{"formula": "rutile GeO2", "sg": "P42/mnm", "case": "Al on Ge's site, charge -1", "xc": "HSE06 (partly with r2SCAN force constants) + T-matrix", "remark": "not checked against measurements; the defect's scattering is probably a little low; a charged defect's resonance can depend on the cell's size", "lowest resonance frequency in phonon scattering from the phase shifts, including broad resonances [THz]": 6.5}
{"formula": "gallium antimonide (GaSb)", "case": "Na_{Ga} center, charge state -2, Na relaxed off-center, resembling an interstitial–vacancy pair", "xc": "r2SCAN + T-matrix", "remark": "not checked against measurements; the defect's scattering is probably a little low; a charged defect's resonance can depend on the cell's size", "lowest resonance frequency in phonon scattering from the phase shifts, including broad resonances [THz]": 1.4}
{"formula": "beta-silicon nitride", "sg": "P6₃/m", "case": "Rh_{Si} center, net charge +1 e", "xc": "r2SCAN + T-matrix", "remark": "not checked against measurements; the defect's scattering is probably a little low; a charged defect's resonance can depend on the cell's size; this method makes the pure crystal's conductivity far too high", "lowest resonance frequency in phonon scattering from the phase shifts, including broad resonances [THz]": 3.5}
{"formula": "tetragonal rutile tin dioxide", "case": "Feᵢ center, +3 charge state with 5 unpaired e⁻", "xc": "HSE06 (partly with r2SCAN force constants) + T-matrix", "remark": "not checked against measurements; the defect's scattering is probably a little low; a charged defect's resonance can depend on the cell's size; leaves out scattering by the defect's spin or reorientation", "lowest resonance frequency in phonon scattering from the phase shifts, including broad resonances [THz]": 2.0}
{"formula": "diamond (carbon)", "case": "In_{C} center, +1 charge state with 2 unpaired e⁻", "xc": "HSE06 (partly with r2SCAN force constants) + T-matrix", "remark": "not checked against measurements; leaves out scattering by the defect's spin or reorientation; rough, as its spin state depends on the k-points", "lowest resonance frequency in phonon scattering from the phase shifts, including broad resonances [THz]": 5.3}
{"formula": "zinc-blende AlAs", "sg": "F-43m", "case": "interstitial Fe, neutral, 2 unpaired electrons", "xc": "r2SCAN + T-matrix", "remark": "not checked against measurements; leaves out scattering by the defect's spin or reorientation", "lowest resonance frequency in phonon scattering from the phase shifts, including broad resonances [THz]": 4.4}
{"formula": "alpha-gallium(III) oxide", "sg": "R-3c", "case": "Znᵢ center, net charge +2 e", "xc": "PBEsol (partly with r2SCAN force constants) + T-matrix", "remark": "not checked against measurements; the defect's scattering is probably a little low; a charged defect's resonance can depend on the cell's size", "lowest resonance frequency in phonon scattering from the phase shifts, including broad resonances [THz]": 2.9}
{"formula": "wurtzite GaN", "sg": "P63mc", "case": "vacancy on N's site, charge +3", "xc": "r2SCAN + T-matrix", "remark": "not checked against measurements; the defect's scattering is probably a little low; a charged defect's resonance can depend on the cell's size; a lower structure may have been missed; this charge state may not be the stable one", "lowest resonance frequency in phonon scattering from the phase shifts, including broad resonances [THz]": 3.3}
{"formula": "diamond-cubic Ge", "sg": "Fd-3m", "case": "Sr on Ge's site, charge -2, Sr relaxed off the site, like an interstitial beside a vacancy", "xc": "HSE06 (partly with r2SCAN force constants) + T-matrix", "remark": "not checked against measurements; from a small supercell, whose images affect the defect strongly; rough, as an atom is too loosely held to be harmonic", "lowest resonance frequency in phonon scattering from the phase shifts, including broad resonances [THz]": 0.62}
{"formula": "zinc-blende GaAs", "sg": "F-43m", "case": "Ir on Ga's site, charge +1, 1 unpaired electron", "xc": "PBEsol (partly with r2SCAN force constants) + T-matrix", "remark": "not checked against measurements; the defect's scattering is probably a little low; a charged defect's resonance can depend on the cell's size; leaves out scattering by the defect's spin or reorientation; rough, as its electronic state depends on the k-points", "lowest resonance frequency in phonon scattering from the phase shifts, including broad resonances [THz]": 1.3}
{"formula": "indium arsenide (InAs)", "case": "B_{In} center, zero net charge", "xc": "r2SCAN + T-matrix", "remark": "not checked against measurements; the host's gap nearly or wholly closes in this functional", "lowest resonance frequency in phonon scattering from the phase shifts, including broad resonances [THz]": 2.7}
{"formula": "3C-SiC", "sg": "F-43m", "case": "V on C's site, charge +1, 2 unpaired electrons, V relaxed off the site, like an interstitial beside a vacancy", "xc": "HSE06 (partly with r2SCAN force constants) + T-matrix", "remark": "not checked against measurements; the defect's scattering is probably a little low; a charged defect's resonance can depend on the cell's size; leaves out scattering by the defect's spin or reorientation", "lowest resonance frequency in phonon scattering from the phase shifts, including broad resonances [THz]": 3.4}
{"formula": "zinc selenide (ZnSe)", "case": "B_{Se} center, -1 charge state with 2 unpaired e⁻", "xc": "HSE06 (partly with r2SCAN force constants) + T-matrix", "remark": "not checked against measurements; the defect's scattering is probably a little low; a charged defect's resonance can depend on the cell's size; leaves out scattering by the defect's spin or reorientation; from a small supercell, whose images affect the defect strongly", "lowest resonance frequency in phonon scattering from the phase shifts, including broad resonances [THz]": 2.9}
{"formula": "magnesium oxide (MgO)", "case": "As_{Mg} center, net charge +1 e", "xc": "r2SCAN + T-matrix", "remark": "not checked against measurements; the defect's scattering is probably a little low; a charged defect's resonance can depend on the cell's size", "lowest resonance frequency in phonon scattering from the phase shifts, including broad resonances [THz]": 4.4}
{"formula": "bixbyite indium(III) oxide", "sg": "Ia-3", "case": "Co_{In} center, In position of site symmetry S₆, charge state 0", "xc": "HSE06 (partly with r2SCAN force constants) + T-matrix", "remark": "not checked against measurements", "lowest resonance frequency in phonon scattering from the phase shifts, including broad resonances [THz]": 4.8}
{"formula": "silicon (Si)", "case": "Zr_{Si} center, charge q = 0, with off-site relaxation of Zr", "xc": "HSE06 (partly with r2SCAN force constants) + T-matrix", "remark": "not checked against measurements; from a small supercell, whose images affect the defect strongly", "lowest resonance frequency in phonon scattering from the phase shifts, including broad resonances [THz]": 2.4}